DFT-PBEsol predicts that NbAg2 (space group I4/mmm) (at 9 GPa) has an average DOS within approximately ±0.2 eV of the Fermi level of 0.647 states/eV per atom and a mean Fermi velocity ⟨v_F⟩ of 5.773 10⁵ m/s.